| crystal | case | theory | remark | molecular adsorption energy (negative if bound) [eV] |
|---|---|---|---|---|
| methylated amorphous SiO2 with 2.8 Si-CH3/nm² and 1.4 OH/nm² (model of SiOCH) | bis(cyclopentadienyl)dimethylhafnium adsorbed, surface cell area 1.45 nm² | ωB97M-V//r2SCAN+rVV10 | not checked against measurements; one patch of a glass that a learned potential made; the slab may have a lower form | -0.83 |